Q: What does r²SCAN give for the H-decorated Ge dangling-bond defect (two Ge-Ge back bonds, one Ge-O back bond) close to the Ge(001)-SiO2 interface (depth in Ge = 0.6 Å, relative to interface 1) (remark: one site in one model; a lower structure may be missing; not checked against measurements)?
A: The defect binding energy (positive if binding is favorable) relative to H_i placed 7.0 Å inside the Ge, with the Fermi energy at the VBM of Ge is 1.99 eV, the BE vs. interstitial H at depth 7.0 Å in Ge (EF at Ge midgap, positive = bound) is 1.99 eV and the Eb (relative to H_i at 7.0 Å depth in Ge, EF = EC of Ge, positive if bound) is 1.84 eV.